First-principles data

- 2H-tin(IV) sulfide (P-3m1): r2SCAN+D4 bulk modulus B 34 GPa; vs observed: bulk modulus 27.9 GPa
- Mg3HgB6O13 (Cmc21): DFT (r2SCAN) bulk modulus B 175 GPa
- InBiTe2 (R-3m): r2SCAN+rVV10 bulk modulus B 37 GPa
- TiScN2 (P4/nmm): DFT (r2SCAN) bulk modulus B 246 GPa
- BiPt4Pd4 (I4/mmm): DFT (r2SCAN) bulk modulus B 195 GPa
- Ta7N9 (P321): DFT (r2SCAN) bulk modulus B 288 GPa
- CoNdGe (P4/nmm): r2SCAN+rVV10 bulk modulus B 80 GPa
- ε-tricopper antimonide (Pmmn): DFT (r2SCAN) bulk modulus B 97 GPa
- VNb3O4 (Pm-3n): DFT (r2SCAN) bulk modulus B 244 GPa
- Al4NiBeO8 (R-3m): r2SCAN+U bulk modulus B 219 GPa
- Rb3Sc8S12 (C2/m): DFT (r2SCAN) bulk modulus B 65 GPa
- SrAg2SiSe4 (I222): r2SCAN+rVV10 bulk modulus B 47 GPa
- Sn2Zn2MgLiNaS8 (P-4): DFT (r2SCAN) bulk modulus B 42 GPa
- MoMgO3 (P-1): r2SCAN+U bulk modulus B 161 GPa
- boron monoxide (BO) (R-3m): r2SCAN+D4 bulk modulus B 46 GPa
- Ru4Si3 (Pnma): DFT (r2SCAN) bulk modulus B 254 GPa